| crystal | space group | theory | result |
|---|---|---|---|
| Dy3GaO6 | Cmc21 | DFT (r2SCAN) | second-order elastic constant C11 275 GPa; second-order elastic constant C12 86.4 GPa; second-order elastic constant C13 98.2 GPa; second-order elastic constant C22 261 GPa; second-order elastic constant C23 96.5 GPa; second-order elastic constant C33 321 GPa |
| Cu2InAlSe2S2 | C2, monoclinic | DFT (r2SCAN) | second-order elastic constant C44 39.0 GPa; second-order elastic constant C55 17.9 GPa; second-order elastic constant C66 40.4 GPa; second-order elastic constant C15 1.2 GPa; second-order elastic constant C25 0.0 GPa; second-order elastic constant C35 -0.2 GPa |